Simulation summary

marcasite-type osmium diphosphide; r2SCAN meta-GGA; net magnetic moment μ 0.0 μ_B/atom
Cs$_{2}$NaYBi$_{2}$ (Ibam); DFT (PBE); net magnetic moment μ 0.0 μ_B/atom
As4S7 (C2/m); r²SCAN+D4; net magnetic moment μ 0.0 μ_B/atom
KNa$_{2}$Ni$_{3}$O$_{6}$ (Cm); r²SCAN+U; net magnetic moment μ 0.0 μ_B/atom